{"formula": "CsCmW2O8", "sg": "C2/c", "xc": "DFT-r2SCAN", "electron occupation of the 5d subshell per tungsten atom": 3.1, "centre of gravity of the occupied W 5d states with respect to the top of the valence band [eV]": -4.14, "electron occupation of the 2p subshell per oxygen atom": 4.8, "centre of gravity of the occupied O 2p states with respect to the top of the valence band [eV]": -2.48}
{"formula": "Y2Co3Ru3B4", "sg": "P2/m", "xc": "DFT-r2SCAN", "electron occupation of the 2p subshell per boron atom": 2.5, "barycentre of the filled part of the B 2p band referenced to the Fermi energy [eV]": -3.88}
{"formula": "K2IrBr4F2", "sg": "C2/m", "xc": "r2SCAN+rVV10", "Weiss temperature [K]": -59}
{"formula": "Na4AlCr3O8", "sg": "R-3m", "xc": "r2SCAN+U", "atomic volume [A^3/atom]": 10.0}
{"formula": "Cu2ZnSnTe2Se2", "sg": "C2", "xc": "r2SCAN+rVV10", "Zn NQCC (absolute value) [MHz]": 2.13, "Zn NQR frequency ν_NQR (highest line) [MHz]": 0.613, "electric field gradient Vzz at Sn [×10²¹ V/m²]": 2.31, "electric field gradient asymmetry η at the tin nucleus": 0.96, "electric field gradient Vzz at Te [×10²¹ V/m²]": 40.9, "electric field gradient asymmetry η at the tellurium nucleus": 0.37}
{"formula": "LaGaP", "sg": "C2/m", "xc": "r2SCAN+rVV10", "electron occupation of the 5d subshell per lanthanum atom": 2.0, "electron occupation of the 4f subshell per lanthanum atom": 0.2, "barycentre of the filled part of the La 4f band referenced to the Fermi energy [eV]": -1.97, "electron occupation of the 4s subshell per gallium atom": 1.2, "barycentre of the filled part of the Ga 4s band referenced to the Fermi energy [eV]": -5.82, "electron occupation of the 4p subshell per gallium atom": 1.8}
{"formula": "Ba5Bi3F", "sg": "I4/mcm", "xc": "r2SCAN+rVV10", "computed Eg [eV]": 0.79}
{"formula": "GaHfS", "sg": "P4/nmm", "xc": "DFT-r2SCAN", "CIE L*": 70, "color coordinate a*": -2, "b* value": 7, "chroma in the CIE L*a*b* colour space": 7}
{"formula": "Nb12WAl3", "sg": "Pmmm", "xc": "DFT-r2SCAN", "CIE L*": 83, "color coordinate a*": 0.00, "b* value": 3, "chroma in the CIE L*a*b* colour space": 3}
{"formula": "Fe5Ni2Pt", "sg": "I4/mmm", "xc": "DFT-r2SCAN", "Fe–Ni nearest-neighbor distance [Å]": 2.50, "Fe–Pt nearest-neighbor distance [Å]": 2.54}
{"formula": "CaNi4Si4", "sg": "I4/m", "xc": "DFT-r2SCAN", "elastic tensor component C16 [GPa]": 16.7}
{"formula": "Ag2MgGeTe4", "sg": "I-42m", "xc": "r2SCAN+rVV10", "in-plane electron effective mass m*ab [m0]": 0.12, "electron m* (∥ c) [m0]": 0.15}
{"formula": "GaAl2VO6", "sg": "R3", "xc": "r2SCAN+U", "V NQCC (absolute value) [MHz]": 11.9, "V NQR frequency ν_NQR (highest line) [MHz]": 2.56}
{"formula": "Mg3Zr5", "sg": "Pmm2", "xc": "DFT-r2SCAN", "density of states at the Fermi energy [per eV per atom]": 0.77}
{"formula": "C14 Laves phase CsNa2", "xc": "DFT-r2SCAN", "dNN(Na–Na) [Å]": 3.86, "Cs–Na nearest-neighbor distance [Å]": 4.61}
{"formula": "K5NaCl6", "sg": "C2/m", "xc": "r2SCAN+rVV10", "mean K Bader volume [Å3]": 20.9, "mean Na Bader volume [Å3]": 10.1, "mean Cl Bader volume [Å3]": 38.5}